Computed values

C28H20Cl6N4 in No. 2
functional: r2SCAN+rVV10
⟨q_Bader⟩(C): 0.17 e
⟨q_Bader⟩(H): 0.08 e
⟨q_Bader⟩(N): -1.29 e
⟨q_Bader⟩(Cl): -0.20 e

intermetallic Sr2Pt4InBi3 in No. 115
functional: r2SCAN+rVV10
mean Bader basin volume V_Bader of Sr: 20.0 Å³
mean Bader basin volume V_Bader of Pt: 27.3 Å³
mean Bader basin volume V_Bader of In: 21.2 Å³
mean Bader basin volume V_Bader of Bi: 25.2 Å³